Cu2SnBr6 in R-3 by rVV10 → lowest optical-branch frequency at the BZ center (negative for an imaginary mode) 46.21 cm-1
Sc3PtGa5 in P-62m by PET-OMat-S (machine-learned potential) → lowest optical-branch frequency at the BZ center (negative for an imaginary mode) 90.18 cm-1
InGa4Sb5 in Imm2 by DFT-PBEsol → lowest optical-branch frequency at the BZ center (negative for an imaginary mode) 38.83 cm-1
Co3GaAl2 in P4/mmm by MACE-MPA-0 (machine-learned potential) → lowest optical-branch frequency at the BZ center (negative for an imaginary mode) 139.4 cm-1
Zr3PtNi2Zn3 in P-62m by DFT-PBEsol → lowest optical-branch frequency at the BZ center (negative for an imaginary mode) 101.6 cm-1
Y2NiF8 in C2/m by PET-OMat-S (machine-learned potential) → lowest optical-branch frequency at the BZ center (negative for an imaginary mode) 102.7 cm-1
Ti8Ta6Al in R-3 by DFT-PBEsol → lowest optical-branch frequency at the BZ center (negative for an imaginary mode) 75.45 cm-1
AgCuSb in P4/nmm by vdW-DF3-opt2 → lowest optical-branch frequency at the BZ center (negative for an imaginary mode) 49.37 cm-1
Fe7Co in Fmmm by PET-OMat-S (machine-learned potential) → lowest optical-branch frequency at the BZ center (negative for an imaginary mode) 148.3 cm-1
Cd3Hg2Se2Te3 in Cm by DFT-PBEsol → lowest optical-branch frequency at the BZ center (negative for an imaginary mode) 22.88 cm-1
TiNi8 in I4/mmm by MEAM (force field) → lowest optical-branch frequency at the BZ center (negative for an imaginary mode) 168.3 cm-1
Cd4HgSeTe4 in Cm by PET-MAD-S 1.6 (machine-learned potential) → lowest optical-branch frequency at the BZ center (negative for an imaginary mode) 14.10 cm-1
NbFeIrAl in F-43m by DFT-PBEsol → lowest optical-branch frequency at the BZ center (negative for an imaginary mode) 175.1 cm-1
Ru4Ir4Co in I4/mmm by DFT-PBEsol → lowest optical-branch frequency at the BZ center (negative for an imaginary mode) 128.4 cm-1
VPt7 in I4/mmm by MEAM (force field) → lowest optical-branch frequency at the BZ center (negative for an imaginary mode) 87.30 cm-1
Mg6Bi2N in Fm-3m by DFT-PBEsol → lowest optical-branch frequency at the BZ center (negative for an imaginary mode) 69.98 cm-1
Mg2AgAlSe4 in I-42m by DFT-PBEsol → lowest optical-branch frequency at the BZ center (negative for an imaginary mode) 42.73 cm-1, ⟨ε∞⟩ 5.820, n∞ (orientational average) 2.413
ScPdAuZn in F-43m by PET-OMAD-S (machine-learned potential) → lowest optical-branch frequency at the BZ center (negative for an imaginary mode) 83.89 cm-1
HfTaC2 in P4/nmm by DFT-PBEsol → lowest optical-branch frequency at the BZ center (negative for an imaginary mode) 112.5 cm-1
IrRhNi2Al4 in R-3m by DFT-PBEsol → lowest optical-branch frequency at the BZ center (negative for an imaginary mode) 94.74 cm-1
PdNiSn4 in P4/mmm by DFT-PBEsol → lowest optical-branch frequency at the BZ center (negative for an imaginary mode) 72.18 cm-1
RuRhZnSn in F-43m by PET-OMAD-S (machine-learned potential) → lowest optical-branch frequency at the BZ center (negative for an imaginary mode) 177.3 cm-1
Ni8SnAs2 in P-1 by PET-OMat-S (machine-learned potential) → lowest optical-branch frequency at the BZ center (negative for an imaginary mode) 63.89 cm-1
ScRhCuAl in F-43m by DFT-PBEsol → lowest optical-branch frequency at the BZ center (negative for an imaginary mode) 121.3 cm-1
AuAg2In in P-3m1 by PET-OMat-S (machine-learned potential) → lowest optical-branch frequency at the BZ center (negative for an imaginary mode) 51.04 cm-1
Hf3Ti2In in Cmmm by PET-OMAD-S (machine-learned potential) → lowest optical-branch frequency at the BZ center (negative for an imaginary mode) 93.62 cm-1
BaMgCu2 in R-3m by SevenNet-l3i5 (machine-learned potential) → lowest optical-branch frequency at the BZ center (negative for an imaginary mode) 60.76 cm-1
MnTi2S4 in C2/m by PET-OMat-S (machine-learned potential) → lowest optical-branch frequency at the BZ center (negative for an imaginary mode) 126.6 cm-1
Sc3Ir2Co in P-3m1 by DFT (r2SCAN) → lowest optical-branch frequency at the BZ center (negative for an imaginary mode) 72.13 cm-1
V2MoRu3 in P4/mmm by MACE-MPA-0 (machine-learned potential) → lowest optical-branch frequency at the BZ center (negative for an imaginary mode) 70.80 cm-1
RbNa2SbO4 in I-42m by MACE-MPA-0 (machine-learned potential) → lowest optical-branch frequency at the BZ center (negative for an imaginary mode) 80.10 cm-1
Ti4CrN5 in I4/mmm by MACE-MPA-0 (machine-learned potential) (remark: not the ground state) → lowest optical-branch frequency at the BZ center (negative for an imaginary mode) 113.9 cm-1